Calculated properties

Calculations on monoclinic AgCd3Cl8 (space group C2/m) with r2SCAN+rVV10 yield a nearest neighbours (Ag–Cl) of 2.44 Å and a nearest neighbours (Cd–Cl) of 2.59 Å.
With DFT-r2SCAN, we obtain for rhombohedral Ni3AgZn4 (space group R-3m) a states at the Fermi level per eV per atom of its element (Ni 3d) of 0.67, a states at the Fermi level per eV per atom of its element (Ag 4d) of 0.071 and a states at the Fermi level per eV per atom of its element (Zn 3d) of 0.010.
Calculations on orthorhombic Sc4B3C4 (space group Cmmm) with DFT-r2SCAN (remark: metallic, and in good metals electrons carry most of the heat) yield a bulk over shear modulus of 2.95, a longitudinal sound speed of 7.97 km/s, a transverse sound speed of 3.85 km/s, a mean sound speed of 4.33 km/s, a Debye temperature of 575 K and a minimum lattice thermal conductivity of 1.7 W/(m K).
With r2SCAN+rVV10, we obtain for AgTe2Se (space group I4/mmm) a field gradient Vzz (Ag) of 1.36 ×10²¹ V/m², a field gradient's asymmetry (Ag) of 0.00, a field gradient Vzz (Te) of -39.9 ×10²¹ V/m², a field gradient's asymmetry (Te) of 0.25, a field gradient Vzz (Se) of -33.2 ×10²¹ V/m² and a field gradient's asymmetry (Se) of 0.00.